{"formula": "Al1 In3 Sb4", "sg": "I-42m", "xc": "r2SCAN+rVV10 and r2SCAN", "mean optical dielectric constant": 13.28}